Calculated properties

interstitial H near the interface of amorphous La2O3 on amorphous SiO2, 5.5 Å into the amorphous La2O3 from interface 1, bonded to 1 La + 1 O at charge +2, bonded to 4 La at charge -1
functional: TASK
remark: one site in one model; includes a wider rearrangement of the stack; not converged with the cell's size; its depth differs with its charge; the same calculation in HSE06 missed its lab check
(+1/-1) charge transition level above the a-La2O3 VBM: 2.59 eV